| Crystal | Theory | d_min(adatom–Ir) at the saddle point of the lowest-energy hopping path [Å] | zTS − z_top(clean) for the lowest-barrier hop [Å] | Bader charge at the transition state of the lowest-barrier hop [e] | Absolute Hirshfeld spin moment of the adatom at the saddle point of the easiest hop [μ_B] |
|---|---|---|---|---|---|
| isolated Ag adatom on Ir(111) under 1.5% biaxial compressive strain | r²SCAN+rVV10 | 2.66 | 2.28 | 0.27 | 0.00 |